First-principles data

| compound | symmetry | functional | mass fraction released as Se in the first step [%] |
|---|---|---|---|
| CsSbSe2 | No. 15 | r2SCAN+rVV10 | 19.1 |
| ordered Ba0.75Ca0.25Se | No. 164 | DFT (r2SCAN) | 10.3 |
| CuScSe2 | No. 156 | DFT (r2SCAN) | 14.8 |
| Bi3InSe6 | No. 160 | r2SCAN+rVV10 | 3.2 |
| RaLuCuSe3 | C2/m | DFT (r2SCAN) | 5.6 |
| Al3SbSe4 | P21/m | r2SCAN+rVV10 | 15.2 |